Simulation summary

HgAl2Se2Te2 [C2] | r²SCAN (remark: doubtful) | mean electron effective mass 0.22 m_e
Rb2ScCl5 [P4/mmm] | PET-OMat-S (machine-learned potential) | elastic constant C44 1.34 GPa | Poisson's ratio (Hill average) 0.334
InScCu2O2Te2 [P4mm], at 10 GPa | r²SCAN | change in volume -10.88 %
ZrHf2SSe5 [P3m1], -1% uniaxial strain along [11-20] | HSE06 | calculated band gap 0.95 eV